Calculated properties

Ba1 O2 Ru1 S1 (P4/mmm, no. 123) | PBEsol | density of states within about 0.2 eV of the Fermi level: 0.755 states/eV per atom | spin polarisation near the Fermi level: 9.50 %